Simulation summary

At the SevenNet-l3i5 (machine-learned potential) level, the (11-20) rhombohedral KPtF6 surface [R-3m] (3.8 Å slab) shows a surface energy of 0.1 J/m^2.
According to HSEsol, the (001) surface of Sc5BiSe4 [Immm] (9.7 Å film) has a calculated electronic band gap of 0.0 eV.
According to r²SCAN, Sb incorporated on the Ge sublattice (Sb_Ge) (site 1 of 3) in orthorhombic La2Cu3MnGe4 [C222] (substitution level 1/12) has a lattice parameter a of 6.058 Å, a b of 6.093 Å, a unit-cell edge length c of 10.24 Å, a ⟨d_NN⟩ (dopant site, 4-fold coordination) of 2.605 Å and a relative change in mean atomic volume of 1.722 %.
At the HSE06+D3(BJ) level, Se substituting for S (site 3 of 4) in TaNb2ReS8 [Imm2] (1 in 16) (remark: doubtful: the cells may differ in a second way, such as a distortion that only some of them made, so their differences needn't come from the stated change) shows a DOS near E_F (about ±0.4 eV) of 0.260 states/eV per atom.
According to M05, monoclinic GaAl4BP6 [Cm] has a calculated electronic band gap of 2.6 eV.
At the LDA level, the (11-20) trigonal Cs2LiIrBr6 surface [P-3m1] (14.9 Å slab) (remark: doubtful: it includes the strain energy of another functional's geometry) shows a surface energy of 0.2 J/m^2.
According to GGA-PBEsol, a neutral Ba vacancy in Ba2CdH6 [I4/mmm] (45-atom cell, from the pure elements) has an E_form of 5.4 eV.
At the r²SCAN+D4 level, a neutral Mg vacancy in MgAg2SiS4 [I-42m] (32-atom cell) (remark: doubtful: the moment doesn't fit the electron count, so bands are partly filled on this k-mesh) shows a total spin moment per cell of 1.778 μ_B and a highest spin moment of any atom of 0.105 μ_B.
According to r²SCAN, Hf2FeN2 [I4/mmm] has a DOS near E_F (about ±0.4 eV) of 0.436 states/eV per atom, a spin polarization near the Fermi level of -36.91 % and a highest spin moment of any atom of 1.885 μ_B.
According to HSE06, the (0001) rhombohedral La2Se3 surface [R-3c] (9.8 Å slab) has a calculated electronic band gap of 3.2 eV. Experiment gives bulk La2Se3 (I-43d) a band gap of 2.3 eV.
At the AM05 level, cubic RuSeTe [P213] shows a calculated max. energy gap near E_F of 0.370 eV and a calculated HOMO-LUMO gap of 0.370 eV.
According to PET-OMat-S (machine-learned potential), the (110) monoclinic Pd2Au6Al surface [C2/m] (11.6 Å slab) has a surface energy of 1.0 J/m^2.
According to r²SCAN, a (010) film of MgCoGa2 (about 7 Å thick (on the ordered crystal's own axes), with In for the outermost Ga) has a calculated electronic band gap of 0.0 eV.
At the r²SCAN+rVV10 level, Al substituting for Sn (site 2 of 2) in Sn2BiTaO6 [R3] (1 in 8) shows a substitutional energy of -1.4 eV.
At the TASK level, Rb2PbCd2Se4 [C2/m] shows a calculated electronic band gap of 2.6 eV.
According to r²SCAN, Se incorporated on the I sublattice (Se_I) (site 2 of 2) in rhombohedral K2ScTlI6 [R3] (substitution level 1/24) has a substitutional energy of 1.7 eV.
According to HISS, orthorhombic WMoGe2Si2 [Amm2] has a DOS near E_F (about ±0.2 eV) of 0.051 states/eV per atom.
According to r²SCAN, a neutral Zn vacancy (V_Zn) (site 3 of 3) in monoclinic Zn12In [C2/m] (26-atom host supercell) has a DOS near E_F (about ±0.4 eV) of 0.316 states/eV per atom.
According to GGA-PBEsol, the (010) monoclinic NbWPd2Si2 surface [P21/m] (7.4 Å slab) has a DOS near E_F (about ±0.2 eV) of 0.707 states/eV per atom.
At the HSE06 level, the (10-10) hexagonal CaPtSn surface [P-62m] (19.1 Å slab) (remark: doubtful: it includes the strain energy of another functional's geometry) shows a surface energy of 1.0 J/m^2.
At the GGA-PBEsol level, tetragonal ScPd2In7 [I4/mmm] shows an average volume per atom of 22 A^3/atom.
According to HISS, monoclinic Pd3Pt5Si2Ge6 [Pm] has a DOS near E_F (about ±0.4 eV) of 0.216 states/eV per atom.
According to GGA-PBEsol, In incorporated on the Hg sublattice (In_Hg) (site 2 of 2) in trigonal MgHgCdTe3 [P3m1] (substitution level 1/6) (remark: doubtful) has a calculated max. energy gap near E_F of 0.433 eV.
According to r²SCAN+D3(BJ), the (010) monoclinic ordered In0.2Ga0.8As surface [Cm] (4.1 Å slab) has a conduction band minimum below the vacuum level of 3.6 eV.
According to r²SCAN, Si incorporated on the Ga sublattice (Si_Ga) (site 2 of 2) in monoclinic CdGa4O7 [C2/c] (substitution level 1/8) has a substitutional energy of -1.3 eV.
According to r²SCAN, InGa3AsSb3 [Pm] has a lattice parameter a of 7.114 Å, a b of 4.314 Å and a unit-cell edge length c of 7.509 Å.
At the r²SCAN level, the (10-11) surface of RuIr4 [R-3m] (9.3 Å film) shows a workfunction of 5.2 eV.
At the DD-RSH-CAM level, As incorporated on the O sublattice (As_O) (site 3 of 3) in monoclinic ZrSi2O6 [C2/c] (substitution level 1/24) shows a calculated max. energy gap near E_F of 4.117 eV, a calculated HOMO-LUMO gap of 4.117 eV, a total spin moment per cell of 1 μ_B and a highest spin moment of any atom of 0.399 μ_B.
According to r²SCAN, Ga incorporated on the Si sublattice (Ga_Si) in orthorhombic Sc2Ni2Si [Immm] (with 25% gallium) has a lattice parameter a of 3.952 Å, a b of 5.001 Å, a unit-cell edge length c of 7.783 Å, a ⟨d_NN⟩ (dopant site, 4-fold coordination) of 2.412 Å and a relative change in mean atomic volume of 0.823 %.
At the GGA-PBEsol level, P incorporated on the Sb sublattice (P_Sb) (6-fold site) in InSb-IV [Cmcm] (substitution level 1/12) shows a lattice parameter a of 5.982 Å, a b of 6.121 Å, a unit-cell edge length c of 17.54 Å and a relative change in mean atomic volume of -1.780 %.
At the GGA-PBEsol level, a neutral Pt vacancy (V_Pt) in monoclinic PtSeTe [P21/m] (24-atom host supercell) shows a mean outward displacement of first-shell atoms from the defect site of 0.053 Å and a largest displacement of a host atom of 0.274 Å.
According to HSE06, trigonal Nb5V3C3N5 [P3m1] has a DOS near E_F (about ±0.4 eV) of 0.368 states/eV per atom, a modulus of rigidity (Hill average) of 203.5 GPa, a Young's modulus (Voigt–Reuss–Hill average) of 506.0 GPa, an elastic stiffness constant C11 of 598.0 GPa, an elastic stiffness constant C12 of 198.6 GPa and an elastic stiffness constant C13 of 127.5 GPa.